Within PBEsol, α-Sc is found to have a D(E) averaged from about 0.4 eV below to about 0.4 eV above E_F of 1.699 states/eV per atom.
Within PBEsol, CsCl-type FeTi is found to have a D(E) averaged from about 0.4 eV below to about 0.4 eV above E_F of 0.423 states/eV per atom.